Computed values

Calculations on Al-doped, O-deficient anatase TiO2 (4 Al_Ti + 2 V_O in 16 f.u.) (lowest arrangement found, stress-free) with DFT (LDA) (remark: the same calculation in r2SCAN+rVV10 missed its lab check; a lower form of the anatase cell exists; these methods wrongly put other TiO2 phases below rutile) yield an energy relative to the rutile phase of 13.7 meV per formula unit.

With r2SCAN+rVV10, we obtain for anatase TiO2 co-doped with 2 In on Ti and 2 Cl on O sites per 8 formula units (lowest arrangement found, stress-free) (remark: this method missed its lab check; the anatase cell is probably only metastable; these methods wrongly put other TiO2 phases below rutile) an energy relative to the rutile phase of 64.5 meV per formula unit.